First-principles data

formula & symmetry & system & method & remark & result \\
\hline
Mo2N & I41/amd & free-standing 0.37 nm thick (101) film, 6 atomic layers, both faces Mo-terminated and cut 0.94 Å above the next Mo/N layer & RPBE on rescaled r²SCAN geometries & this method missed its lab check on elements' work functions & Φ 3.59 eV \\
amorphous InGaZnO$_4$ with a low mass density of 4.75 g cm⁻³ & - & In atom (bonded to 5 O; 3.64 Å from the defect) at an O vacancy holding one H (charge +1; as H on metal; the missing O was bonded to 3 In; nearest metals In at 1.9 Å, In at 2.1 Å, In at 2.1 Å, Zn at 3.2 Å and Zn at 3.4 Å) & HSE06 on r²SCAN geometries & such values missed their lab check, which had only other elements; a learned potential made the glass & quadrupole coupling constant C_Q of ¹¹⁵In 410 MHz \\
perovskite BaTiO3 & - & (111) film at 0% biaxial strain, space group Cm, pseudocubic axes a ≤ b ≤ c & r²SCAN+rVV10 & not checked against measurements; functionals give different space groups & lattice parameter a 3.993 angstrom; b-axis length 4.011 angstrom; c-axis length 4.011 angstrom; formula unit volume V$_{fu}$ 64.23 Å³; average inter-octahedral bond angle at the shared anions 172.3 degrees; maximum absolute deviation of the lattice angles α, β, γ from 90° 0.1 degrees \\
amorphous Al$_2$O$_3$ on an amorphous Si$_3$N$_4$ substrate & - & mean line of the regular Al atoms inside the amorphous Al2O3 in a stack & PBEsol on HSE06 geometries & one small model of the interface; the frozen core made Al's shifts 12% off in test molecules & RMS deviation of per-atom initial-state Al 2p shifts from their mean 0.28 eV \\
amorphous indium gallium zinc oxide with an atomic ratio of In:Ga:Zn = 2:3:1 & - & O atom (bonded to 1 In and 2 Ga; 2.57 Å from the defect) at interstitial H (charge -1; as a hydroxyl; nearest metals Ga at 2.5 Å, Ga at 2.7 Å, In at 2.8 Å, In at 3.0 Å and Ga at 3.2 Å) & LAK on r²SCAN geometries & such values missed their lab check; a learned potential made the glass; it may ionize in a larger cell; metals trap two of the electrons, and in HSE06 such forms are almost never as stable as charge +1; the sign means little, as η is near 1 & ¹⁷O quadrupole coupling C_Q (eQV_zz/h) 4.85 MHz \\
gas-phase reaction [Li(NH2)]2 → 2 Li(NH2) & - & - & a collision-limit estimate on CCSD(T)//PBE0-D3(BJ) & not checked against measurements & log₁₀ of the upper-bound high-pressure-limit rate coefficient in s⁻¹ at 200 °C -10.0; log₁₀ of the upper-bound high-pressure-limit rate coefficient in s⁻¹ at 300 °C -5.2; log₁₀ of the upper-bound high-pressure-limit rate coefficient in s⁻¹ at 400 °C -1.8 \\
monoclinic HfO$_2$ & P2$_1$/c, no. 14 & O-O pair (O$_{i}$–O$_{i}$), charge +1, spin 1/2, about C1 symmetry, nucleus: O with 3 Hf at 2.07 to 2.13 Å and 1 O at 2.20 Å, 2.2 Å from the atom with the most spin & DD-PBE0 on HSE06 geometries & - & ¹⁷O isotropic hyperfine coupling constant -31.4 MHz; anisotropic ¹⁷O hyperfine coupling constant b (A∥ = a + 2b) -30.7 MHz; ¹⁷O NQCC -1.73 MHz; ∫(ρ↑ − ρ↓) dV over the atom's Voronoi cell 0.180 electrons \\
hydroxylated α-Al$_2$O$_3$(0001) surface (15.3 bridging OH nm⁻²) & - & reaction O-H* + ZrCp(NMe2)3 → O-Zr(C5H5)(NMe2)2* + HNMe2 (first ligand exchange), cell cross-section 1.37 nm² parallel to the surface & HSE06-D3(BJ)//r²SCAN+rVV10 & r2SCAN+rVV10 missed its lab check on barriers & surface reaction barrier from the adsorbed reactant, E$_{act}$ 1.20 eV; relative energy of the transition state (zero = separated reactants) 0.04 eV; reverse barrier height with respect to the products in their adsorbed state 0.41 eV \\
wurtzite InN & P63mc & interstitial Cl, with the pure elements as reservoirs & HSE06 hybrid DFT & an unsure finite-size correction; a lower state may be missing; not checked against measurements & E$_{form}$ (E$_F$ at midgap) 2.46 eV; thermodynamically stable charge state at E$_F$ = E$_{VBM}$ + E$_g$/2 1 e; formation energy E$_f$ of the defect with charge +1 for a Fermi level at the top of the valence band 2.12 eV \\
dissociation of adsorbed CH$_3$CCHCCH$_2$ into adsorbed CH$_3$CCHCCH and H on the Al/Ir-terminated IrAl(110) surface & - & - & RPBE//rev-vdW-DF2 & - & reaction barrier measured from the adsorbed reactant 0.56 eV \\
amorphous indium gallium zinc oxide with an atomic ratio of In:Ga:Zn = 5:1:3 & - & O atom (of a hydroxyl; neighbours In at 2.17 Å (which has 6 O), In at 2.24 Å (6 O), In at 2.34 Å (6 O); H at 0.973 Å; 0.97 Å from the defect) at an O vacancy holding two H (charge +2; as one H on metal and a hydroxyl; the missing O was bonded to 3 In and 1 Zn; nearest metals In at 2.0 Å, In at 2.5 Å, In at 2.6 Å, Zn at 2.6 Å and In at 3.6 Å) & LAK on r²SCAN geometries & such values missed their lab check; a learned potential made the glass & ¹⁷O quadrupole coupling C_Q (eQV_zz/h) -6.24 MHz; EFG tensor asymmetry 0.29 \\
complex of an O vacancy with extra H and F near the SiO$_2$/InGaZnO$_4$ interface (both amorphous, model 2) & - & within non-crystalline SiO$_2$, 1.7 Å from interface no. 1 & HSE06 hybrid DFT & one site in one model & net magnetic moment (spin only) in charge state 0 0.00 Bohr magnetons \\
atomic phosphorus on Ir(111) & - & phosphorus coverage of 1.7 nm⁻², most stable position & rev-vdW-DF2 & - & P vibrational frequency (lowest of three modes, frozen lattice) 231 1/cm; second lowest of the three P normal-mode frequencies in a rigid host 234 1/cm; highest of three vibrational eigenfrequencies with only the P atom free to move 375 1/cm \\
interstitial O in a stack of monoclinic HfO$_2$(001) sandwiched between TaC(001) electrodes & - & interface 2, 3.9 Å on the electrode side, density per area 7.5×10¹³ cm⁻² & HSE06 hybrid DFT & one site in one model; not checked against measurements & formation energy at the Fermi energy of the electrode, using the O$_2$ molecule as the chemical potential reference 1.49 eV \\
wurtzite GaN & P63mc & interstitial Cu & HSE06 hybrid DFT & - & d$_{NN}$(Cu–N) at q = +1 1.99 angstrom \\
gas-phase reaction SbH2(NEtMe) → SbH3 + MeN=CHMe & - & - & ωB97M-V//PBE0-D3(BJ) & not checked against measurements & H$_{TS}$ − H$_{reactants}$ at 298 K, single step 261.0 kJ mol⁻¹; Gibbs activation energy of the one-step reaction at 298 K and 1 bar 261 kJ mol⁻¹; Gibbs activation energy of the one-step reaction at 500 K and 1 bar 260 kJ mol⁻¹; Gibbs activation energy of the one-step reaction at 700 K and 1 bar 260 kJ mol⁻¹ \\
gas-phase dissociative ionization e⁻ + Mg(vinyl)Cl → MgCl + C2H3⁺ + 2 e⁻ & - & - & CCSD(T)//ωB97X-D3(BJ) & not checked against measurements & 0 K thermochemical limit for the reaction 11.70 eV \\
gaseous AlMe2(OAc) & - & name: (acetato)dimethylaluminium & B2GP-PLYP-D3(BJ)//ωB97X-D3(BJ) & not checked against measurements; the ion is at best metastable & adiabatic electron affinity (AEA) -0.29 eV; anion vertical electron detachment energy (VEDE) 1.19 eV \\
cyclo-CCHCH(O)CHCHCH_ads at the Mo(110) surface & - & - & optB88-vdW//rev-vdW-DF2 & the same calculation in rev-vdW-DF2 missed its lab check; some starts fell apart, so it may be short-lived & reaction energy to form it from the gases H$_2$O, CH$_4$ and H$_2$ 4.35 eV \\
MgO & Fm-3m & interstitial F, in the lowest form on its migration path & DFT (PBEsol) & not checked against measurements & minimum principal component of the elastic dipole tensor, charge state +1, Fermi level at the valence band maximum (positive for expansion) 11.0 eV; intermediate principal value of the elastic dipole tensor (positive = expansive) for charge state +1, Fermi level at the VBM 13.9 eV; largest principal elastic dipole component, q = +1, Fermi level referenced to and set at the VBM (positive sign for lattice dilation) 20.7 eV \\
GaAl7N8 & Cm & interstitial O, an ordered alloy & r2SCAN meta-GGA & - & d$_{NN}$(O–N) at q = +1 1.38 angstrom; d$_{NN}$(O–Al) at q = -2 1.78 angstrom \\
gas-phase reaction AlMe2(dmae) → AlMe2 + dmae & - & dmae: 2-dimethylaminoethoxo & a collision-limit estimate on ωB97M-V//PBE0-D3(BJ) & not checked against measurements & log₁₀ of the upper-bound high-pressure-limit rate coefficient in s⁻¹ at 200 °C -43.3; log₁₀ of the upper-bound high-pressure-limit rate coefficient in s⁻¹ at 300 °C -32.1; log₁₀ of the upper-bound high-pressure-limit rate coefficient in s⁻¹ at 400 °C -24.3 \\
subsurface interstitial H under the Al-terminated γ-TiAl(110) surface & - & indices of the four-atom cell, 1.5 H atoms/nm², most stable site up to 2.15 Å deep & rev-vdW-DF2 & - & maximal displacement magnitude among host atoms 0.08 angstrom; host strain energy E$_{strain}$ 0.04 eV \\
cubic Y$_2$O$_3$ & - & Si-for-Y substitution (SiY), charge +1, C2 symmetry, local vibrational mode: the 2nd highest of 4 & RPBE at r²SCAN's lattice & its lab check passed, but had no case like this & harmonic vibrational frequency 748 1/cm \\
isolated neutral He–W atom pair & - & lowest electronic state found, unrestricted calculation & scalar-relativistic r²SCAN & - & N$_α$ − N$_β$ at R = 0.1 Å 4; N$_α$ − N$_β$ at R = 0.125 Å 4; N$_α$ − N$_β$ at R = 0.15 Å 4; N$_α$ − N$_β$ at R = 0.2 Å 4; N$_α$ − N$_β$ at R = 0.25 Å 4; N$_α$ − N$_β$ at R = 0.3 Å 4 \\
otherwise clean Si(001)-2×1, with one Ga atom in the nearest like top site that isn't bonded to the site & - & reaction H* + H* → H2(g) (recombinative desorption) at the two atoms of one dimer (Si-H and Si-H), 2.36 nm² cell & RPBE//r²SCAN+rVV10 & r2SCAN+rVV10 missed its lab check on barriers & activation barrier 2.41 eV; reverse barrier height with respect to the products in their adsorbed state 0.70 eV \\
bare (100)-oriented copper surface & - & ordered monolayer of the thiol C4H10S (R-SH → RS* + ½ H2, R = butyl), 4.51 molecules/nm², 2 per cell & optB88-vdW on rev-vdW-DF2 geometries & not checked against measurements; noisy by about 0.05 eV & work function of the bare surface 4.83 eV \\
low-cristobalite SiO$_2$(101) (single-silanol coverage: 4.9 nm⁻²) & - & band of the bend of CH bonded to two C and Hf (mixed with the C-C stretch of CH bonded to two C and Hf; O-C stretch of CH3 bonded to O; the 2nd highest in wavenumber of 5 such; 6 modes per cell) at the reacting site after the step O-H* + Hf(MeCp)2Me(OMe) → O-Hf(MeCp)2(OMe)* + CH4, cell covering 1.6 square nanometres & r²SCAN+rVV10 & the product may have lower forms & proportion of the band due to the named motion 51 % \\
4H-SiC & P6$_3$mc, no. 186 & P-O pair (PC–OC), most favourable atomic arrangement for each defect charge & HSE06 hybrid DFT & the pair may not be bound; not checked against measurements & minimum principal component of the elastic dipole tensor, charge state +3, Fermi level at the valence band maximum (positive for expansion) 4.1 eV; intermediate principal value of the elastic dipole tensor (positive = expansive) for charge state +3, Fermi level at the VBM 19.9 eV; largest principal elastic dipole component, q = +3, Fermi level referenced to and set at the VBM (positive sign for lattice dilation) 25.4 eV \\
diamond cubic Si & Fd-3m & interstitial H, in its lowest form at each charge & r2SCAN meta-GGA & - & minimum principal component of the elastic dipole tensor, charge state -1, Fermi level at the valence band maximum (positive for expansion) -1.2 eV; intermediate principal value of the elastic dipole tensor (positive = expansive) for charge state -1, Fermi level at the VBM 0.9 eV; largest principal elastic dipole component, q = -1, Fermi level referenced to and set at the VBM (positive sign for lattice dilation) 0.9 eV \\
ceria (CeO$_2$) & Fm$\bar{3}$m, no. 225 & Al interstitial (Al$_{i}$) & r²SCAN with HSE06 band edges + a polaron self-interaction correction & r2SCAN misplaces the host's 4f levels; a lower state may be missing; the host's gap may be too narrow & E(+2/+3) - E$_{VBM}$ 2.99 eV; E$_{CBM}$ - E(+2/+3) 0.63 eV \\
Al substituting for Co at the coincidence interface of Si-terminated CoSi2(111) with two sheets of graphene & - & solute coverage of one atom per 1.10 nm², surface unit cells matched 3:7, relative rotation 10.9°, 0.1% and 0.1% strain on graphene & RPBE+D4 & the same calculation in r2SCAN missed its lab check; an idealized interface, with no sites tried inside the graphene & Δ(2γ_int) per solute atom in the Rice-Wang model, solute on the CoSi$_2$ fracture surface (negative = embrittling) 0.08 eV \\